Q: What does r2SCAN meta-GGA give for an In atom (bonded to 6 O; 2.74 Å from the defect) at interstitial H (charge +1; as a hydroxyl; nearest metals Ga at 2.2 Å, In at 2.6 Å, In at 2.6 Å, In at 2.7 Å and In at 2.7 Å) in amorphous In-Ga-O with In:Ga = 3:1 (remark: such values missed their lab check, which had only other elements; a learned potential made the glass)?
A: The ¹¹⁵In NQCC (C_Q) is 274 MHz and the η (EFG) is 0.78.

Q: What does HSE06 on r2SCAN geometries give for an In atom (bonded to 6 O at 2.10 to 2.22 Å) in In2O3 in the amorphous state (pristine structure from quench run 7) (remark: such values missed their lab check, which had only other elements; a learned potential made the glass)?
A: The ¹¹⁵In NQCC (C_Q) is 144 MHz.

Q: What does r2SCAN meta-GGA give for an In atom (bonded to 5 O; to 6 O without the defect; 3.90 Å from the defect) at interstitial H (charge -1; as a hydroxyl; nearest metals In at 2.5 Å, In at 2.7 Å, In at 2.8 Å, Ga at 2.8 Å and Ga at 2.9 Å) in amorphous In-Ga-Zn-O (In:Ga:Zn = 10:1:1) (remark: such values missed their lab check, which had only other elements; a learned potential made the glass; it may ionize in a larger cell; metals trap two of the electrons, and in HSE06 such forms are almost never as stable as charge +1)?
A: The ¹¹⁵In NQCC (C_Q) is -304 MHz and the η (EFG) is 0.49.

Task: estimate the LAK on r2SCAN geometries result for an In atom (bonded to 4 O; to 5 O without the defect; 3.39 Å from the defect) at an O vacancy (charge +2; the missing O was bonded to 2 In and 1 Zn; nearest metals Zn at 2.1 Å, In at 2.5 Å, In at 2.5 Å, Zn at 2.6 Å and In at 3.4 Å) in amorphous In-Zn-O with In:Zn = 5:1 (remark: such values missed their lab check, which had only other elements; a learned potential made the glass; the sign means little, as η is near 1).
Answer: ¹¹⁵In NQCC (C_Q) 152 MHz

Task: estimate the LAK on r2SCAN geometries result for an In atom (bonded to 6 O; 2.97 Å from the defect) at an O vacancy holding one H (charge -1; as H on metal; the missing O was bonded to 3 Ga; nearest metals Ga at 2.0 Å, Ga at 2.0 Å, Ga at 2.6 Å, In at 3.2 Å and Ga at 3.3 Å) in amorphous In-Ga oxide (In:Ga = 1:2) (remark: such values missed their lab check, which had only other elements; a learned potential made the glass; metals trap two of the electrons, and in HSE06 such forms are almost never as stable as charge +1).
Answer: ¹¹⁵In NQCC (C_Q) -346 MHz

Task: estimate the HSE06 on r2SCAN geometries result for an In atom (bonded to 6 O; 3.18 Å from the defect) at interstitial H (charge -1; as H on metal; nearest metals Ga at 1.6 Å, Ga at 2.3 Å, Ga at 2.4 Å, Ga at 2.9 Å and In at 3.2 Å) in amorphous In-Ga-O with In:Ga = 1:5 (remark: such values missed their lab check, which had only other elements; a learned potential made the glass; usually not the lowest form at this charge).
Answer: ¹¹⁵In NQCC (C_Q) 236 MHz

Task: estimate the r2SCAN meta-GGA result for an In atom (bonded to 5 O at 2.06 to 2.41 Å) in amorphous In-Ga-Zn-O (In:Ga:Zn = 1:1:2) (pristine structure from quench run 8) (remark: such values missed their lab check, which had only other elements; a learned potential made the glass).
Answer: ¹¹⁵In NQCC (C_Q) -217 MHz and η (EFG) 0.62

Task: estimate the LAK on r2SCAN geometries result for an In atom (bonded to 4 O; to 5 O without the defect; 2.06 Å from the defect) at an O vacancy (charge +2; the missing O was bonded to 2 In and 1 Zn; nearest metals In at 2.1 Å, Zn at 2.4 Å, In at 3.0 Å, Zn at 3.0 Å and In at 3.2 Å) in amorphous In-Zn-O with In:Zn = 2:1 (remark: such values missed their lab check, which had only other elements; a learned potential made the glass; includes a lasting rearrangement of the glass).
Answer: ¹¹⁵In NQCC (C_Q) -299 MHz

Task: estimate the HSE06 on r2SCAN geometries result for an In atom (bonded to 6 O; 3.31 Å from the defect) at an O vacancy (charge 0; the missing O was bonded to 1 In, 1 Ga and 1 Zn; nearest metals In at 1.8 Å, Ga at 2.5 Å, Zn at 2.6 Å, Zn at 2.7 Å and In at 3.3 Å) in amorphous In-Ga-Zn oxide (In:Ga:Zn = 3:2:1) (remark: such values missed their lab check, which had only other elements; a learned potential made the glass; it may ionize in a larger cell; the sign means little, as η is near 1).
Answer: ¹¹⁵In NQCC (C_Q) 188 MHz

Task: estimate the HSE06 on r2SCAN geometries result for an In atom (neighbours O at 2.08, 2.13 and 2.26 Å; H at 1.69 Å; nearest metal Ga at 3.37 Å; 1.69 Å from the defect) at an O vacancy with one H 2.7 Å away (charge -1; as H on metal; the missing O was bonded to 2 In and 1 Zn; the metals nearest to the vacant site are Zn at 1.7 Å, In at 1.7 Å, In at 2.3 Å, Zn at 3.2 Å and In at 3.3 Å) in low-density amorphous structure of InGaZnO4 at 5.53 grams per cubic centimetre (remark: such values missed their lab check, which had only other elements; a learned potential made the glass; metals trap two of the electrons, and in HSE06 such forms are almost never as stable as charge +1).
Answer: ¹¹⁵In NQCC (C_Q) -623 MHz and η (EFG) 0.54

Task: estimate the r2SCAN meta-GGA result for an In atom (bonded to 5 O; 2.82 Å from the defect) at an O vacancy with one H 3.4 Å away (charge -1; as H on metal; the missing O was bonded to 2 In, 1 Ga and 1 Zn; the metals nearest to the vacant site are In at 1.9 Å, In at 1.9 Å, In at 2.5 Å, Zn at 2.5 Å and Ga at 3.3 Å) in amorphous In-Ga-Zn-O (In:Ga:Zn = 3:1:1) (remark: such values missed their lab check, which had only other elements; a learned potential made the glass; metals trap two of the electrons, and in HSE06 such forms are almost never as stable as charge +1).
Answer: ¹¹⁵In NQCC (C_Q) -179 MHz and η (EFG) 0.72

Q: What does LAK on r2SCAN geometries give for an In atom (bonded to 6 O; 3.98 Å from the defect) at an O vacancy with one H 3.5 Å away (charge -1; as H on metal; the missing O was bonded to 2 In and 1 Ga; the metals nearest to the vacant site are In at 1.7 Å, In at 1.8 Å, In at 2.1 Å, In at 3.0 Å and In at 3.6 Å) in amorphous In-Ga-Zn oxide (In:Ga:Zn = 4:1:1) (remark: such values missed their lab check, which had only other elements; a learned potential made the glass; it may ionize in a larger cell; metals trap two of the electrons, and in HSE06 such forms are almost never as stable as charge +1)?
A: The ¹¹⁵In NQCC (C_Q) is 165 MHz.

Task: estimate the r2SCAN meta-GGA result for an In atom (bonded to 5 O at 2.07 to 2.28 Å) in amorphous In-Ga-Zn-O (In:Ga:Zn = 5:1:6) (pristine structure from quench run 6) (remark: such values missed their lab check, which had only other elements; a learned potential made the glass).
Answer: ¹¹⁵In NQCC (C_Q) 284 MHz and η (EFG) 0.87

Q: What does LAK on r2SCAN geometries give for an In atom (bonded to 5 O; to 6 O without the defect; 2.25 Å from the defect) at an O vacancy (charge 0; the missing O was bonded to 2 In and 1 Ga; nearest metals Ga at 1.6 Å, In at 2.0 Å, In at 2.3 Å, In at 3.6 Å and In at 3.7 Å) in amorphous In-Ga-O with In:Ga = 1:1 (remark: such values missed their lab check, which had only other elements; a learned potential made the glass)?
A: The ¹¹⁵In NQCC (C_Q) is -319 MHz.

Q: What does HSE06 on r2SCAN geometries give for an In atom (bonded to 5 O at 2.07 to 2.17 Å) in amorphous In-Ga-Zn-O (In:Ga:Zn = 2:3:1) (pristine structure from quench run 6) (remark: such values missed their lab check, which had only other elements; a learned potential made the glass)?
A: The ¹¹⁵In NQCC (C_Q) is 293 MHz.

Task: estimate the r2SCAN meta-GGA result for an In atom (bonded to 5 O; 3.68 Å from the defect) at interstitial H (charge -1; as a hydroxyl; nearest metals Zn at 2.5 Å, Zn at 2.5 Å, In at 2.7 Å, Ga at 2.7 Å and Zn at 3.2 Å) in amorphous In-Ga-Zn-O (In:Ga:Zn = 2:1:3) (remark: such values missed their lab check, which had only other elements; a learned potential made the glass; it may ionize in a larger cell; metals trap two of the electrons, and in HSE06 such forms are almost never as stable as charge +1).
Answer: ¹¹⁵In NQCC (C_Q) -145 MHz and η (EFG) 0.78

Task: estimate the r2SCAN meta-GGA result for an In atom (bonded to 6 O at 2.12 to 2.30 Å) in amorphous In-Ga-Zn oxide (In:Ga:Zn = 2:1:1) (defect-free, quenched sample 8) (remark: such values missed their lab check, which had only other elements; a learned potential made the glass).
Answer: ¹¹⁵In NQCC (C_Q) -98 MHz and η (EFG) 0.85

Task: estimate the HSE06 on r2SCAN geometries result for an In atom (bonded to 4 O and 1 H; to 5 O without the defect; 1.77 Å from the defect) at interstitial H (charge -1; as H on metal; nearest metals Ga at 1.7 Å, In at 1.8 Å, Zn at 3.0 Å, In at 3.0 Å and Zn at 3.1 Å) in amorphous In-Ga-Zn oxide (In:Ga:Zn = 2:1:2) (remark: such values missed their lab check, which had only other elements; a learned potential made the glass; usually not the lowest form at this charge; includes a lasting rearrangement of the glass).
Answer: ¹¹⁵In NQCC (C_Q) 321 MHz

Task: estimate the LAK on r2SCAN geometries result for an In atom (bonded to 5 O; 3.77 Å from the defect) at an O vacancy with one H 3.8 Å away (charge -1; as H on metal; the missing O was bonded to 3 Ga; the metals nearest to the vacant site are Ga at 1.4 Å, In at 2.1 Å, Zn at 2.4 Å, Ga at 3.3 Å and Ga at 3.4 Å) in amorphous In-Ga-Zn-O (In:Ga:Zn = 1:3:2) (remark: such values missed their lab check, which had only other elements; a learned potential made the glass; metals trap two of the electrons, and in HSE06 such forms are almost never as stable as charge +1).
Answer: ¹¹⁵In NQCC (C_Q) -297 MHz

Task: estimate the LAK on r2SCAN geometries result for an In atom (bonded to 6 O; 3.02 Å from the defect) at interstitial H (charge -1; as H on metal; nearest metals In at 1.8 Å, In at 1.9 Å, In at 2.9 Å, In at 3.0 Å and Ga at 3.7 Å) in amorphous In-Ga-O with In:Ga = 2:1 (remark: such values missed their lab check, which had only other elements; a learned potential made the glass; usually not the lowest form at this charge).
Answer: ¹¹⁵In NQCC (C_Q) 172 MHz

Q: What does HSE06 on r2SCAN geometries give for an In atom (bonded to 6 O; to 5 O without the defect; 2.75 Å from the defect) at interstitial H (charge -1; as a hydroxyl; nearest metals Zn at 2.5 Å, In at 2.6 Å, In at 2.8 Å, Zn at 2.8 Å and In at 3.5 Å) in amorphous In-Zn oxide (In:Zn = 1:1) (remark: such values missed their lab check, which had only other elements; a learned potential made the glass; it may ionize in a larger cell; metals trap two of the electrons, and in HSE06 such forms are almost never as stable as charge +1; includes a lasting rearrangement of the glass)?
A: The ¹¹⁵In NQCC (C_Q) is 178 MHz.

Task: estimate the HSE06 on r2SCAN geometries result for an In atom (bonded to 4 O; 2.88 Å from the defect) at an O vacancy holding two H (charge +2; as one H on metal and a hydroxyl; the missing O was bonded to 3 Ga; nearest metals Ga at 1.5 Å, Zn at 2.9 Å, Ga at 3.0 Å, Ga at 3.0 Å and Ga at 3.0 Å) in amorphous In-Ga-Zn-O (In:Ga:Zn = 1:4:1) (remark: such values missed their lab check, which had only other elements; a learned potential made the glass; includes a lasting rearrangement of the glass).
Answer: ¹¹⁵In NQCC (C_Q) 235 MHz

Task: estimate the r2SCAN meta-GGA result for an In atom (bonded to 4 O and 1 H; to 5 O without the defect; 1.83 Å from the defect) at an O vacancy holding one H (charge +1; as H on metal; the missing O was bonded to 1 In and 3 Zn; nearest metals In at 1.8 Å, Zn at 2.1 Å, Zn at 2.2 Å, Zn at 2.2 Å and In at 3.3 Å) in amorphous In-Zn oxide (In:Zn = 1:3) (remark: such values missed their lab check, which had only other elements; a learned potential made the glass).
Answer: ¹¹⁵In NQCC (C_Q) 174 MHz and η (EFG) 0.55